When atomic Cl adsorbed on Al/Cu-terminated η2-CuAl(001) (axes b < c < a) is calculated with detailed balance with unit sticking on optB88-vdW//rev-vdW-DF2 (remark: the same calculation in rev-vdW-DF2 missed its lab check on binding energies), the log10 of the thermal desorption rate constant k_des in s⁻¹ at 200 °C is -29.3, the log10 of the thermal desorption rate constant k_des in s⁻¹ at 300 °C is -21.8 and the log10 of the thermal desorption rate constant k_des in s⁻¹ at 400 °C is -16.5.
We ran detailed balance with unit sticking on optB88-vdW//rev-vdW-DF2 on SiI3OCH3 on the Si-terminated ZrSi2(021) surface (axes c < a < b) (remark: the same calculation in rev-vdW-DF2 missed its lab check on binding energies) and found that its log10 of the thermal desorption rate constant k_des in s⁻¹ at 200 °C is 8.3, its log10 of the thermal desorption rate constant k_des in s⁻¹ at 300 °C is 9.9 and its log10 of the thermal desorption rate constant k_des in s⁻¹ at 400 °C is 11.0.
We ran detailed balance with unit sticking on r2SCAN+rVV10//rev-vdW-DF2 on SiH3I on a ScSi(010) surface terminated by both Sc and Si atoms (indexed with c < a < b) (remark: the same calculation in rev-vdW-DF2 missed its lab check on binding energies; a pose with a barely broken bond is lower; some starts fell apart, so it may be short-lived) and found that its log10 of the thermal desorption rate constant k_des in s⁻¹ at 200 °C is -4.2, its log10 of the thermal desorption rate constant k_des in s⁻¹ at 300 °C is -0.7 and its log10 of the thermal desorption rate constant k_des in s⁻¹ at 400 °C is 1.8.
When SiF2I2 on Co/Si-terminated CoSi2(110) is calculated with detailed balance with unit sticking on rev-vdW-DF2 (remark: this method missed its lab check on binding energies), the log10 of the thermal desorption rate constant k_des in s⁻¹ at 200 °C is 8.9, the log10 of the thermal desorption rate constant k_des in s⁻¹ at 300 °C is 10.2 and the log10 of the thermal desorption rate constant k_des in s⁻¹ at 400 °C is 11.1.
We ran detailed balance with unit sticking on r2SCAN+rVV10//rev-vdW-DF2 on c-C(CH3)(SiH3)CHCHCHCH adsorbed on HfSi(210) with Si termination (cell axes b < c < a) (remark: the same calculation in rev-vdW-DF2 missed its lab check on binding energies) and found that its log10 of the thermal desorption rate constant k_des in s⁻¹ at 200 °C is -3.7, its log10 of the thermal desorption rate constant k_des in s⁻¹ at 300 °C is 0.2 and its log10 of the thermal desorption rate constant k_des in s⁻¹ at 400 °C is 2.9.
When C2H4 adsorbate on D0₂₃-type ZrAl3(110), Al termination is calculated with detailed balance with unit sticking on r2SCAN+rVV10//rev-vdW-DF2 (remark: the same calculation in rev-vdW-DF2 missed its lab check on binding energies), the log10 of the thermal desorption rate constant k_des in s⁻¹ at 200 °C is 5.6, the log10 of the thermal desorption rate constant k_des in s⁻¹ at 300 °C is 7.5 and the log10 of the thermal desorption rate constant k_des in s⁻¹ at 400 °C is 8.8.
We ran detailed balance with unit sticking on r2SCAN+rVV10//rev-vdW-DF2 on atomic F adsorbate on the Ni2Al3(10-11) surface with Al termination (remark: the same calculation in rev-vdW-DF2 missed its lab check on binding energies) and found that its log10 of the thermal desorption rate constant k_des in s⁻¹ at 200 °C is -47.7, its log10 of the thermal desorption rate constant k_des in s⁻¹ at 300 °C is -36.9 and its log10 of the thermal desorption rate constant k_des in s⁻¹ at 400 °C is -29.2.
We ran detailed balance with unit sticking on rev-vdW-DF2 on AlH2(hfac) adsorbed on Al/Cu-terminated θ-CuAl2(101) (hfac: hexafluoroacetylacetonate) (remark: this method missed its lab check on binding energies) and found that its log10 of the thermal desorption rate constant k_des in s⁻¹ at 200 °C is -2.0, its log10 of the thermal desorption rate constant k_des in s⁻¹ at 300 °C is 1.7 and its log10 of the thermal desorption rate constant k_des in s⁻¹ at 400 °C is 4.3.
We ran detailed balance with unit sticking on r2SCAN+rVV10//rev-vdW-DF2 on Al(C2H5)2F on Al/Ru-terminated RuAl(110) (remark: the same calculation in rev-vdW-DF2 missed its lab check on binding energies; the slab's lower magnetic state isn't used) and found that its log10 of the thermal desorption rate constant k_des in s⁻¹ at 200 °C is -5.7, its log10 of the thermal desorption rate constant k_des in s⁻¹ at 300 °C is -1.4 and its log10 of the thermal desorption rate constant k_des in s⁻¹ at 400 °C is 1.6.
When cyclo[C(CH2CH3)(SiI3)CHCHCHCH] on NiSi(010), terminated by both Ni and Si, axes b < a < c is calculated with detailed balance with unit sticking on rev-vdW-DF2 (remark: this method missed its lab check on binding energies), the log10 of the thermal desorption rate constant k_des in s⁻¹ at 200 °C is -2.0, the log10 of the thermal desorption rate constant k_des in s⁻¹ at 300 °C is 1.9 and the log10 of the thermal desorption rate constant k_des in s⁻¹ at 400 °C is 4.7.
We ran detailed balance with unit sticking on rev-vdW-DF2 on Al(Me-amd)(CH3)2 adsorbed on Al/Ir-terminated IrAl(110) (Me-amd: N,N'-dimethylacetamidinate) (remark: this method missed its lab check on binding energies) and found that its log10 of the thermal desorption rate constant k_des in s⁻¹ at 200 °C is 1.0.
We ran detailed balance with unit sticking on optB88-vdW//rev-vdW-DF2 on Si(CH3)3(OC(CH3)(CHC(CH3)(O)))/Pt(111) (remark: the same calculation in rev-vdW-DF2 missed its lab check on binding energies) and found that its log10 of the thermal desorption rate constant k_des in s⁻¹ at 200 °C is 0.1, its log10 of the thermal desorption rate constant k_des in s⁻¹ at 300 °C is 3.6 and its log10 of the thermal desorption rate constant k_des in s⁻¹ at 400 °C is 6.0.
When Al(Me-amd)I2 adsorbed on NiAl(100) with Al termination (Me-amd: N,N'-dimethylacetamidinate) is calculated with detailed balance with unit sticking on r2SCAN+rVV10//rev-vdW-DF2 (remark: the same calculation in rev-vdW-DF2 missed its lab check on binding energies; a bond is so stretched that an adsorbate may be little more than its pieces), the log10 of the thermal desorption rate constant k_des in s⁻¹ at 200 °C is -19.1, the log10 of the thermal desorption rate constant k_des in s⁻¹ at 300 °C is -12.0 and the log10 of the thermal desorption rate constant k_des in s⁻¹ at 400 °C is -7.1.
When SiH2Cl2(ads) on Rh(100) is calculated with detailed balance with unit sticking on r2SCAN+rVV10//rev-vdW-DF2 (remark: the same calculation in rev-vdW-DF2 missed its lab check on binding energies; some starts fell apart, so it may be short-lived), the log10 of the thermal desorption rate constant k_des in s⁻¹ at 200 °C is 7.1, the log10 of the thermal desorption rate constant k_des in s⁻¹ at 300 °C is 8.6 and the log10 of the thermal desorption rate constant k_des in s⁻¹ at 400 °C is 9.6.